First-principles data

At the optB88-vdW//r2SCAN+rVV10 level, the reaction Ir(MeCp)(chd) → Ir(MeCp)* + chd (Ir(MeCp)(chd) = (1,3-cyclohexadiene)(methylcyclopentadienyl)iridium) on amorphous SiO$_2$ with 4.1 OH/nm² (1.45 nm² supercell) (remark: not checked against measurements; one patch of a glass that a learned potential made; the slab has a lower form) shows an energy of the separated products relative to the separated reactants of 2.74 eV and a ΔE, separated reactants → separated products, annealed surface of 2.31 eV.

According to optB88-vdW//r2SCAN+rVV10, the reaction [C4H9S]* + ZrCl4 → Cl* + [C4H9S]ZrCl3 at a full inhibitor layer of butanethiol (bound by BuSH + OH* → C4H9S* + H2O; 3.3 per nm²) on amorphous HfO$_2$ with 6.7 OH/nm² (1.19 nm² supercell) (remark: not checked against measurements; one patch of a glass that a learned potential made) has an energy of the separated products relative to the separated reactants of 0.50 eV.

At the optB88-vdW//r2SCAN+rVV10 level, the reaction CH3O3S* → CH3O2S* + O* at a full inhibitor layer of methanesulfonic acid (bound by MeSO3H → CH3SO3* + ½ H2; 5.9 per nm²) on clean (110) surface of molybdenum (1.54 nm² supercell) (remark: r2SCAN+rVV10 missed its lab check on layers' densities and losses; the products may lie far above their lowest places) shows an energy change of reaction, with the products still adsorbed of 0.15 eV.

According to rev-vdW-DF2//r2SCAN+rVV10, the reaction [I]* + Ru(EtCp)2 → EtCp* + [I]Ru(EtCp) (Ru(EtCp)2 = bis(ethylcyclopentadienyl)ruthenium) at a full inhibitor layer of iodoethane (bound by EtI → C2H5* + I*; 1.7 per nm²) on bare TiN(100) slab (1.78 nm² supercell) (remark: not checked against measurements) has an energy of the separated products relative to the separated reactants of 1.99 eV.